HSE06 ΔSCF on r²SCAN geometries run on amorphous In-Ga-O with In:Ga = 3:1, defect-free (remark: such values missed their lab check; a learned potential made the glass) finished: shift of the mean BE(O 1s) − BE(In 3d) versus crystalline In2O3, maximum over 8 quenched samples = -0.01 eV, spread (1 SD) of the change in the mean O 1s − In 3d core-level binding energy separation among 8 quenched structures = 0.03 eV
LAK ΔSCF on r²SCAN geometries run on amorphous In-Zn oxide (In:Zn = 1:2), defect-free, quenched sample 7 (remark: such values missed their lab check; a learned potential made the glass) finished: mean O 1s − In 3d core-level binding energy difference minus that of crystalline In2O3 = 0.04 eV, mean O 1s − Zn 2p core-level binding energy difference minus that of crystalline ZnO = -0.53 eV
LAK ΔSCF on r²SCAN geometries run on amorphous In-Ga-O with In:Ga = 2:1, defect-free, quenched sample 6 (remark: such values missed their lab check; a learned potential made the glass) finished: mean O 1s − In 3d core-level binding energy difference minus that of crystalline In2O3 = -0.04 eV, change in mean [BE(O 1s) − BE(Ga 2p)] vs. crystalline β-Ga2O3 = -0.40 eV
HSE06 ΔSCF on r²SCAN geometries run on amorphous multicomponent oxide with In, Ga and Zn cations in a mole ratio of 1:4:1, defect-free, quenched sample 6 (remark: such values missed their lab check; a learned potential made the glass) finished: mean O 1s − In 3d core-level binding energy difference minus that of crystalline In2O3 = 0.26 eV, change in mean [BE(O 1s) − BE(Ga 2p)] vs. crystalline β-Ga2O3 = -0.12 eV, mean O 1s − Zn 2p core-level binding energy difference minus that of crystalline ZnO = -0.08 eV